Bi2SeTe2, 2D slab, bilayer, 180° twist, Te on top of Te | HSE06 | valence band maximum below the vacuum level: 5.50 eV
monoclinic Mg3Zn3SSe5 (space group Cm, no. 8), (2,2) superlattice | r2SCAN | directional harmonic mean hole mass ⟨1/mh*⟩⁻¹: 0.429 m₀